intermetallic Mg8In3 (C2/m, #12)
functional: PET-OMat-S (machine-learned potential)
formation energy: -0.07 eV/atom

BiCaNa3Sb2Sr2 (Amm2, #38)
functional: r2SCAN
remark: doubtful: it includes the strain energy of another functional's geometry
formation energy: -0.97 eV/atom

intermetallic Fe2CoPt (I-4m2, #119)
functional: SevenNet-l3i5 (machine-learned potential)
formation energy: -0.18 eV/atom

strontium indium phosphide SrInP (Pnma, #62)
functional: r2SCAN
formation energy: -0.90 eV/atom

S5SeSr6 (C2/m, #12)
functional: PBEsol
formation energy: -2.18 eV/atom

ordered Sc3AsSe0.5S1.5 (C2, #5)
functional: PBEsol
formation energy: -1.78 eV/atom

MgBiS2Br (C2/m)
functional: HSE06
formation energy: -1.03 eV/atom

ordered HfMo0.5W0.5O5 (Pm, #6)
functional: LDA
formation energy: -2.92 eV/atom

Pt3TaTeSe7 (Pm), sheet, 1 layer
functional: rVV10
formation energy: -0.28 eV/atom

As4HgIn4Se (R3m, #160)
functional: r2SCAN+D3(BJ)+SOC
remark: doubtful: it includes the strain energy of another functional's geometry
formation energy: -0.36 eV/atom

C2GeInSc4 (P-6m2, #187)
functional: HSE06
remark: doubtful: it includes the strain energy of another functional's geometry
formation energy: -0.74 eV/atom

Be2Ge2PAs3 (C2)
functional: r2SCAN-L
remark: doubtful: it includes the strain energy of another functional's geometry
formation energy: -0.25 eV/atom

intermetallic Zn4Al3 (P63/m, #176)
functional: PBEsol
formation energy: 0.06 eV/atom

Ti2Mo3 (R-3m)
functional: r2SCAN
formation energy: -0.15 eV/atom

BaCa2MgO8SiSn (P3, #143)
functional: LDA
remark: doubtful: it includes the strain energy of another functional's geometry
formation energy: -3.08 eV/atom

BiGe2SbTe6 (Cm, #8)
functional: PBEsol
formation energy: -0.09 eV/atom